Calculated properties

2D heterostructure CH/Bi$_{2}$Te$_{2}$Se; HSE06 with r2SCAN's spin-orbit shift; computed upper sheet's gap 4.32 eV
2D heterostructure BiOCl/Bi$_{2}$Te$_{2}$Se; HSE06 with r2SCAN's spin-orbit shift; computed upper sheet's gap 3.51 eV
2D heterostructure W$_{0.5}$Mo$_{0.5}$Se$_{2}$/GeBi$_{2}$Te$_{4}$; HSE06 with r2SCAN's spin-orbit shift; computed upper sheet's gap 1.76 eV
2D heterostructure MoSSe/PbBi$_{2}$Te$_{4}$; HSE06 with r2SCAN's spin-orbit shift; computed upper sheet's gap 1.94 eV
2D heterostructure MoSTe/Bi$_{2}$Te$_{3}$; HSE06 with r2SCAN's spin-orbit shift (remark: unreliable, as it has next to no gap); computed upper sheet's gap 1.49 eV
2D heterostructure SbI$_{3}$/Bi$_{2}$Te$_{3}$; HSE06 with r2SCAN's spin-orbit shift; computed upper sheet's gap 2.42 eV